When a two-dimensional (2D) nanosheet of CuInTe2 is calculated with GGA-PBEsol, the ionization energy is 4.70 eV.